Ti2CoCu (P4/nmm, #129) was studied in GGA-PBEsol, where its magnetic moment per atom equals 0.3 μ_B/atom. A 2D sheet of ordered GaTe0.5Se0.5 (bilayer, 180° twist, Te above a hollow site) was studied in rev-vdW-DF2 (remark: doubtful), where its ionization potential (IP) equals 5.7 eV. Within GGA-PBE, HfFeNi (Imma, #74) (m/n superlattice, m = 1, n = 1) is found to have a Fe–neighbour distance averaged over the 6 closest atoms of 2.450 angstrom. Pb2HfZrO6 (P4mm, #99) (m/n superlattice, m = 1, n = 1) was studied in WC, where its hole effective mass (harmonic mean over directions) equals 0.572 m0. Within DFT-LDA, Mo2S3Se (P3m1) is found to have a V/N of 18 Å3/atom. ordered Zn0.5Cd0.5S (P4/mmm, #123) (m/n superlattice, m = 1, n = 1) was studied in r²SCAN, where its density equals 5.428 g/cm³, its mean NN distance equals 2.644 angstrom, its cell parameter a equals 3.741 angstrom, its lattice parameter c equals 5.289 angstrom, its Cd–neighbour distance averaged over the 6 closest atoms equals 2.645 angstrom and its Zn–neighbour distance averaged over the 6 closest atoms equals 2.645 angstrom. MgZnCd2Te4 (P-4m2, #115) (m/n superlattice, m = 2, n = 2) was studied in GGA-PBEsol, where its V/N equals 32 Å3/atom. Cu2InSb (Pmn2_1, #31) was studied in GGA-PBEsol, where its calculated electronic band gap equals 0.0 eV. Within GGA-PBE, Hf2ZrTiO8 (P-4m2) (2 + 2 superlattice) is found to have an electron effective mass of 1.17 m0. Within MACE-MPA-0 (machine-learned potential), AlGaB4N6 (Pm, #6) (m/n superlattice, m = 1, n = 1) is found to have a θD from the mean sound velocity of 1019 K. A 2D sheet of SnSSe was studied in HSEsol (remark: doubtful), where its electron affinity equals 5.3 eV. A sheet of SiSSe (two layers, turned 180°, Se over Si) was studied in HSE06@PBE (remark: doubtful), where its electron affinity equals 5.3 eV. Within LAK, SrPdPt (P-4m2, #115) (m/n superlattice, m = 2, n = 2) (remark: doubtful: it includes the strain energy of another functional's geometry) is found to have a formation energy per atom of -0.8 eV/atom. Within GGA-PBE, a sheet of WS2 (two layers, turned 180°, S over S) is found to have an ionization potential (IP) of 5.5 eV. Within PBEsol+D3, a 2D sheet of InGaSSe (two monolayers stacked with a 180° twist, selenium above gallium) is found to have an electron affinity of 4.6 eV. Within PBE+D3(BJ), a 2D sheet of CdInAlS4 (bilayer, one layer rotated by 180°, S over deeper-lying S) is found to have a cell parameter a of 3.835 angstrom, a mean NN distance of 2.376 angstrom, an out-of-plane distance between the outermost atoms of 21.99 angstrom and a center-to-center interlayer distance of 12.49 angstrom. Sr2ZrSnO6 (P4/mmm, #123) was studied in MACE-MPA-0 (machine-learned potential), where its formation energy per atom equals -2.9 eV/atom. fcc Rh was studied in GGA-PBE, where its DOS near EF (about ±0.4 eV) equals 1.470 states/eV per atom. ZnPb4 (Ccce, #68) was studied in PET-OMAD-S (machine-learned potential), where its V/N equals 28 Å3/atom. Within rSCAN, PbCdSeTe (R3m, #160) (remark: doubtful: it includes the strain energy of another functional's geometry) is found to have a formation energy per atom of -0.5 eV/atom. Within GGA-PBEsol, ZrTaW (Imma, #74) is found to have a V/N of 19 Å3/atom. Within r2SCAN+rVV10, PdRuNi2Ge2Si2 (Pm) (1 + 1 superlattice) is found to have a calculated electronic band gap of 0.0 eV. Within rSCAN, TaNbSe2Te2 (P3m1, #156) (remark: doubtful: the average over energy may be far from the value at the Fermi level itself, and can even change the other way) is found to have a DOS near EF (about ±0.4 eV) of 0.690 states/eV per atom. Within GGA-PBE, CuGeO2 (P3m1, #156) is found to have a magnetic moment per atom of 0.1 μ_B/atom. Within rev-vdW-DF2, a 2D sheet of GeSb2Se4 (untwisted bilayer, Se over a subsurface Se site of the other layer) is found to have a cell parameter a of 4.004 angstrom, a mean NN distance of 2.788 angstrom, an out-of-plane distance between the outermost atoms of 23.58 angstrom and a center-to-center interlayer distance of 13.11 angstrom. Within PET-OMat-S (machine-learned potential), ordered EuS0.5Te0.5 (P4/mmm, #123) is found to have a bulk modulus B0 of 41 GPa. In3NPAs (P3m1) was studied in PET-OMat-S (machine-learned potential), where its formation energy per atom equals 0.0 eV/atom. A sheet of WTe2 (two layers, parallel, Te over W) was studied in rev-vdW-DF2 (remark: doubtful), where its ionization potential (IP) equals 4.9 eV. ordered CdSe0.5Te0.5 (P-4m2, #115) was studied in B3LYP, where its calculated electronic band gap equals 1.6 eV. Within DFT-LDA, a sheet of GeSb2S4 (two layers, parallel, S over a deeper S) is found to have a calculated electronic band gap of 0.0 eV. Within r2SCAN+rVV10, a 2D sheet of GeBi2SeTe3 (parallel-stacked bilayer, Se on top of Te) (remark: doubtful: it includes the strain energy of another functional's geometry) is found to have an interlayer binding energy Eb of the two sheets of 0.147 J/m2. Within rigid-ion Morse (force field), TiSnO4 (P-42_1m, #113) (m/n superlattice, m = 2, n = 2) is found to have a polycrystalline shear modulus in the Voigt-Reuss-Hill approximation of 125.5 GPa, a Young's modulus (Voigt–Reuss–Hill average) of 316.4 GPa, a Poisson's ratio νH in the Hill approximation of 0.260, a longitudinal sound velocity vl (polycrystalline) of 8.242 km s⁻¹, a transverse sound velocity vt of the polycrystalline aggregate of 4.694 km s⁻¹ and a θD from the mean sound velocity of 694.3 K.